{"formula": "spinel magnesium scandium selenide", "xc": "r2SCAN+rVV10, without spin-orbit coupling, averaged at 300 K, over all directions", "average hole effective mass [m0]": 0.83}
{"formula": "jagüéite (Pd₃Cu₂Se₄)", "xc": "PBEsol", "bulk elastic modulus [GPa]": 94}
{"formula": "Hf2O(PO4)2", "sg": "Cmce", "xc": "r2SCAN", "enthalpy of formation [eV atom⁻¹]": -3.12}
{"formula": "HgRbI₃", "sg": "No. 14", "xc": "G0W0@r2SCAN (with r2SCAN's spin-orbit coupling added)", "calculated Eg^dir (G0W0+SOC) [eV]": 3.66, "smallest vertical gap minus band gap by single-shot GW including spin-orbit effects [eV]": 0.00}